DFT results

interstitial H at the Si-terminated CoSi₂(111)/Ru(0001) coincidence interface (energetically preferred interstitial position, 0.86 nm² per solute atom, surface-cell ratio 7:13, rotation angle 5.2°, 2% and 2% strain applied to Ru) was studied in DFT (r2SCAN) (remark: not checked against measurements; an idealized interface, with no sites tried inside the Ru), where its interstitial segregation energy with respect to bulk CoSi₂ (negative if segregation is exothermic) equals -0.90 eV. interstitial O at the Σ3 (112)[1-10] symmetric tilt grain boundary in fluorite CoSi2 (solute concentration at the boundary of 1 atom/1.04 nm²) was studied in DFT (r2SCAN) (remark: not checked against measurements), where its segregation energy for the energetically preferred site, interstitial solute in bulk CoSi₂ as reference (negative = stable segregation) equals -1.28 eV. Within RPBE, interstitial N at the coincidence interface of Si-terminated CoSi2(111) with β-Si3N4(0001) (one solute atom per 0.49 nm², matched at 4:1 surface cells, rotated by 0°, Si3N4 strained by -1.2% and -1.2%) (remark: not checked against measurements; an idealized interface, with no sites tried inside the Si3N4) is found to have a segregation energy for the energetically preferred site, interstitial solute in bulk CoSi₂ as reference (negative = stable segregation) of -1.72 eV. interstitial O at the Si-terminated CoSi₂(111)/Ta-terminated WC-type TaN(0001) coincidence interface (lowest-energy interstitial position, area per solute 0.86 nm², commensurate at 7:12 surface cells, twist angle of 10.9°, in-plane strains of -2.2% and -2.2% in TaN) was studied in DFT (r2SCAN) (remark: not checked against measurements; an idealized interface, with no sites tried inside the TaN), where its interstitial segregation energy with respect to bulk CoSi₂ (negative if segregation is exothermic) equals -1.56 eV.